First-principles data

- CHfNV (I-4m2), lattice parameters set to TiHfCN values: DFT-HSE06 DOS within ~0.2 eV of E_F 0.329 states/eV per atom
- B2CHf3 (I4/mmm): BEEF-vdW DOS within ~0.2 eV of E_F 0.425 states/eV per atom
- ordered W1.5Mo1.5Pt (P-4m2): LDA (VWN) DOS within ~0.2 eV of E_F 0.819 states/eV per atom
- Mo3Ru2Cu3 (P-4m2): DFT-r2SCAN DOS within ~0.2 eV of E_F 0.755 states/eV per atom
- AsAu2 (Fm-3m): DFT-PBEsol DOS within ~0.2 eV of E_F 0.285 states/eV per atom, mean Fermi velocity ⟨v_F⟩ 8.396 10⁵ m/s
- AgBaO2 (Cmcm), lattice parameters set to BaRhO2 values: r²SCAN+D3(BJ) DOS within ~0.2 eV of E_F 0.584 states/eV per atom
- ordered BaZn2AlSi0.5Ge0.5 (Amm2), -1.5% [001] uniaxial strain: DFT (LDA) DOS within ~0.2 eV of E_F 0.379 states/eV per atom, strain-induced change in total energy 0.933 meV/atom, axial stress under uniaxial loading (tensile positive) -1.084 GPa
- FeIn2Zr6 (P-62m): DFT (LDA) DOS within ~0.2 eV of E_F 1.240 states/eV per atom